Computed values

According to mBEEF, B2NP in P-4m2 (-1.5% biaxial strain parallel to (110)) has a mean atomic volume of 8 Å³ per atom.